Simulation summary

| Compound | Symmetry | Case | Method | Remark | Surface energy [J/m2] |
|---|---|---|---|---|---|
| Pt5Mo(10-10) slab | No. 189 | film thickness 4.1 Å | HSE06 | doubtful: it includes the strain energy of another functional's geometry | 2.32 |
| Zn5SSe2Te2(100) slab | No. 119 | film thickness 8.2 Å | Stillinger-Weber (force field) | - | 0.84 |
| TaYGe(100) slab | No. 129 | film thickness 8.0 Å | r2SCAN | - | 1.87 |
| La2Sr(10-11) slab | No. 164 | film thickness 18.6 Å | HSE06 | doubtful: it includes the strain energy of another functional's geometry | 0.60 |
| Ga2CoTi(001) slab | No. 63 | film thickness 6.2 Å | TM | doubtful: it includes the strain energy of another functional's geometry | 2.29 |
| Zn6HfSc5(010) slab | No. 65 | film thickness 14.0 Å | PET-OMat-S (machine-learned potential) | - | 1.20 |
| epsilon-Cu3Sn | Pmmn | (001) surface, 14.3 Å film | HSE06 | doubtful: it includes the strain energy of another functional's geometry | 0.90 |
| La2Se3(0001) slab | No. 167 | film thickness 6.5 Å | PBEsol | - | 0.69 |
| Ga3NP2(100) slab | No. 119 | film thickness 3.6 Å | r2SCAN | - | 0.65 |
| CuPd2Pt(001) slab | No. 63 | film thickness 5.7 Å | HSE06 | doubtful: it includes the strain energy of another functional's geometry | 1.58 |
| Sc6In2N | Fm-3m | (111) surface, 10.3 Å film | LDA | doubtful: it includes the strain energy of another functional's geometry | 1.46 |
| Ag6Pt5(100) slab | No. 12 | film thickness 9.1 Å | HSE06 | doubtful: it includes the strain energy of another functional's geometry | 1.49 |
| Fe3Ta2La(101) slab | No. 123 | film thickness 11.6 Å | LDA | doubtful: it includes the strain energy of another functional's geometry | 2.49 |
| ThSb(110) slab | No. 221 | film thickness 8.1 Å | HSE06 | doubtful: it includes the strain energy of another functional's geometry | 0.80 |
| Zn6Mg6Ca(10-11) slab | No. 191 | film thickness 12.6 Å | r²SCAN+D3(BJ)-ATM | - | 1.06 |
| BeLiN(001) slab | No. 14 | film thickness 11.8 Å | PET-OMat-S (machine-learned potential) | - | 2.41 |